| formula | case | functional | remark | initial-state Zn 1s core-level shift (CLS) from the mean Zn binding energy in the defect-free film [eV] | defect-induced initial-state shift in the Zn 1s binding energy of the same atom [eV] |
|---|---|---|---|---|---|
| amorphous InZnO_x (In/Zn = 1/3) | Zn atom (bonded to 3 O; 1.88 Å from the defect) at an O vacancy (charge +2; the missing O was bonded to 4 Zn; nearest metals Zn at 1.5 Å, Zn at 1.9 Å, Zn at 2.8 Å, Zn at 2.9 Å and Zn at 3.0 Å) | r²SCAN | not checked against measurements; a learned potential made the glass; includes a lasting rearrangement of the glass; without the cell's charged background, about 0.2 eV higher per unit of positive charge; with the core hole its sign may differ | 1.06 | 0.24 |
| amorphous 5:1:6 indium-gallium-zinc oxide | Zn atom (bonded to 3 O; to 4 O without the defect; 1.68 Å from the defect) at an O vacancy (charge 0; the missing O was bonded to 2 In and 2 Zn; nearest metals In at 1.7 Å, Zn at 1.7 Å, In at 2.4 Å, Zn at 2.7 Å and Zn at 3.1 Å) | r²SCAN | not checked against measurements; a learned potential made the glass; with the core hole its sign may differ | 0.69 | 0.75 |
| amorphous In-Ga-Zn oxide (In:Ga:Zn = 1:1:2) | Zn atom (bonded to 4 O; 3.52 Å from the defect) at an O vacancy holding one H (charge -1; as H on metal; the missing O was bonded to 1 In, 1 Ga and 2 Zn; nearest metals In at 2.0 Å, Zn at 2.0 Å, Zn at 2.1 Å, Ga at 2.2 Å and Zn at 3.4 Å) | r²SCAN | not checked against measurements; a learned potential made the glass; metals trap two of the electrons, and in HSE06 such forms are almost never as stable as charge +1; without the cell's charged background, about 0.2 eV higher per unit of positive charge; with the core hole its sign may differ | -0.38 | -0.06 |
| amorphous GaZnO_x (Ga/Zn = 1/2) | Zn atom (bonded to 4 O; 3.79 Å from the defect) at an O vacancy holding two H (charge 0; as two H on metals; the missing O was bonded to 2 Ga and 1 Zn; nearest metals Zn at 1.7 Å, Ga at 2.3 Å, Ga at 2.3 Å, Zn at 3.4 Å and Ga at 3.4 Å) | r²SCAN | not checked against measurements; a learned potential made the glass; with the core hole its sign may differ | 0.44 | 0.00 |